DFT results

We ran WC on Mg6S5Te in #146 and found that its mean electron effective mass is 0.23 electron masses.

We ran hybrid DFT (HSE06) on Cd4GeSiO8 in #10 (+2.4% biaxial strain parallel to (010), zero out-of-plane strain) and found that its calculated band gap is 2.04 eV.

When RbK4CuBi2 in R-3m is calculated with M06-HF, the calculated smallest direct gap is 4.871 eV.

We ran DFT-PBEsol on AuCu5P in #123 and found that its reflectance at 589 nm is 65.95 %, its refractive index at 589 nm is 1.753, its extinction coefficient at 589 nm is 3.607 and its extinction coefficient at 193 nm is 1.683.